Simulation summary

As diffusion via the O–Si⁴⁺–O path at the SiO2/Si(111) interface (model A, around site 14, ∠Si–O–Si = 139° and 118°) by r2SCAN (CP2K, on a learned potential's structure, spin orbit: False) → formation energy with respect to the atom in crystalline silicon 5.92 eV
Ge migration path Si(0)-Si(+2)-O at the SiO2-on-Si(001) interface (model A, entry 38, Si-Si spacing 2.34 Å, Si-O-Si angle 143 deg) by HSE06 (CP2K, on relaxed structures, arrangements: 3) → formation energy with respect to the atom in crystalline silicon 4.89 eV
silicon diffusion via Si⁰-Si²⁺-O at the model A SiO2/Si(001) interface (entry 38, Si-Si bond length 2.34 Å, Si-O-Si bond angle 143°) by HSE06 → formation energy with respect to the atom in crystalline silicon 4.20 eV, final-state energy relative to the initial state of the hop 1.07 eV, migration barrier 1.24 eV
Pb migration along the O–Ge–O path (Ge substituting for Si⁴⁺) at the Si(111)/SiO2 interface (model A, around site 1, Si–O–Si angles of 117° and 117°) by HSE06 → formation energy with respect to the atom in crystalline silicon 0.7 eV, final-state energy relative to the initial state of the hop 0.580 eV
Ge hopping along Si²⁺-O-C(for Si³⁺) at a Si(110)/SiO2 interface, model D (across 12: Si-O-Si 134°) by HSE06 → formation energy with respect to the atom in crystalline silicon 2.44 eV
B atom diffusing along Si(0)–Si(II)–O at the model B (001) Si–SiO2 interface (entry 34, 2.34 Å Si–Si bond, 145° Si–O–Si angle) by HSE06 (VASP, on a learned potential's structure, mesh: 2) → formation energy with respect to the atom in crystalline silicon 1.57 eV
P hopping along Si²⁺-O-Si²⁺ at a Si(110)/SiO2 interface, model A (across 24: Si-O-Si 146°) by r2SCAN (VASP, on a learned potential's structure, mesh: 2) → formation energy with respect to the atom in crystalline silicon 4.37 eV
nitrogen diffusion via the Si¹⁺–Si¹⁺–O pathway in model B of the SiO2/Si(111) interface (entry 25, d(Si–Si) = 2.36 Å, ∠Si–O–Si = 134°) by HSE06 → formation energy with respect to the atom in crystalline silicon -2.06 eV, final-state energy relative to the initial state of the hop 4.44 eV, migration barrier 5.60 eV
sulfur migration via the Si³⁺–O–Si³⁺ linkage with a bond angle of 137° (site 13) in model D of the Si(110)–SiO2 interface by HSE06 (CP2K, on a learned potential's structure, repeats: 2x1x1) → formation energy with respect to the atom in crystalline silicon 1.11 eV
oxygen diffusion via Si⁰–Si²⁺–O in Si(001)/SiO2 interface model B (entry 20, d(Si–Si) = 2.36 Å, ∠Si–O–Si = 142°) by HSE06 (VASP, on relaxed structures, arrangements: 3) → formation energy with respect to the atom in crystalline silicon -1.18 eV
Sb jump along Si(0)–Si(II)–O in model C of a thick interface between Si(001) and SiO2 (case 30, Si–Si distance 2.33 Å, Si–O–Si angle 141°) by HSE06 (CP2K, on relaxed structures, arrangements: 3) → formation energy with respect to the atom in crystalline silicon 3.35 eV
Si diffusion hop via Si³⁺-O-C with C substituted for Si⁴⁺ in model D of the Si(110)/SiO2 interface (across 32, Si-O-Si angle 178°) at a strain of +4.0% by HSE06 (VASP, on relaxed structures, arrangements: 6, force limit: 0.02) → formation energy with respect to the atom in crystalline silicon 2.50 eV
Be hopping along O-Ge(for Si⁴⁺)-O in amorphous SiO2, model E (around 110: Si-O-Si 143° and 160°) at -3.0% strain by HSE06 → formation energy with respect to the atom in crystalline silicon -4.73 eV
P hopping along Si²⁺-NH(for O)-Si⁴⁺ at a rough Si(001)/SiO2 interface (across 6: Si-O-Si 132°) by HSE06 → formation energy with respect to the atom in crystalline silicon 1.91 eV, final-state energy relative to the initial state of the hop 0.550 eV, migration barrier 1.68 eV
Ga migration path Si(0)-Si(+2)-O at the SiO2-on-Si(001) interface (model A, entry 32, Si-Si spacing 2.36 Å, Si-O-Si angle 142 deg) by HSE06 → formation energy with respect to the atom in crystalline silicon 2.70 eV, final-state energy relative to the initial state of the hop -1.80 eV, migration barrier 0.22 eV
Pt atom migrating along the Si(II)–O–Si(IV) linkage (across 30, 163° Si–O–Si angle) in model D of the interface between Si(110) and SiO2 strained by +2.0% by r2SCAN (VASP, relaxed, arrangements: 3) → formation energy with respect to the atom in crystalline silicon 2.49 eV
Ge migration along O-Sn-O (Sn substituting for Si⁴⁺) at the Si(110)/SiO2 interface under +2.0% strain (model D, around site 16, Si-O-Si angles 129° and 152°) by HSE06 → formation energy with respect to the atom in crystalline silicon 1.29 eV, final-state energy relative to the initial state of the hop 0.230 eV
Mg migration along the O–Sn–O path (Sn substituting for Si⁴⁺) at the Si(110)/SiO2 interface (model A, around site 20, Si–O–Si angles of 139° and 135°) by r2SCAN (VASP, on a learned potential's structure, spin orbit: False) → formation energy with respect to the atom in crystalline silicon -5.71 eV
C hop at a rough Si(001)–SiO2 boundary (path Si²⁺-O-Si⁴⁺, across 26, θ(Si-O-Si) = 159°) by r2SCAN (CP2K, on a learned potential's structure) → formation energy with respect to the atom in crystalline silicon 4.07 eV, final-state energy relative to the initial state of the hop 0.400 eV, migration barrier 0.4 eV
Si(110)/SiO2 interface model D with one O atom hopping along Si(3+)-AlH-Ge (AlH replacing O, Ge replacing Si(3+), across #13, 137° Si-O-Si angle) by HSE06 → formation energy with respect to the atom in crystalline silicon -2.14 eV, final-state energy relative to the initial state of the hop 1.61 eV
As diffusion via Si⁰–Sn–O (substitutional Sn on the Si²⁺ site) at the SiO2/Si(001) interface (model A, entry 32, d(Si–Si) = 2.36 Å, ∠Si–O–Si = 142°) by HSE06 (CP2K, on relaxed structures, mesh: 1, relaxer: hse06) → formation energy with respect to the atom in crystalline silicon 0.23 eV
N hopping along C(for Si⁴⁺)-O-Si⁴⁺ in amorphous SiO2, model A (across 2: Si-O-Si 123°) by r2SCAN (VASP, on a learned potential's structure, repeats: 2x2x1) → formation energy with respect to the atom in crystalline silicon 1.89 eV
Bi hop via Si(0)-Si(I)-O (entry 66, Si-Si distance 2.44 Å, Si-O-Si angle 167°) in model B of the Si(001)-SiO2 interface by HSE06 (CP2K, on relaxed structures, cutoff ry: 1200, force limit: 0.015) → formation energy with respect to the atom in crystalline silicon 1.96 eV